Compound, Symmetry, Case, Method, Result
tetragonal CuTa₅Ge₂, "I4/mcm, tetragonal", -, r²SCAN, mean atomic volume 16.3 A^3/atom
monoclinic KSi₂P₃, "C2/c, monoclinic", -, r²SCAN, formation enthalpy -0.44 eV per atom
Sc4ZrN5, I4/m, -, r²SCAN, formation enthalpy -2.17 eV per atom
ZrPtPb, F-43m, "temperature: 900, bands: hse06, carriers: holes, doping: 19", phonons at Γ and the response to a field (r²SCAN), "relative permittivity εr (static, AMSET input) 22.3; effective polar phonon energy 22 meV"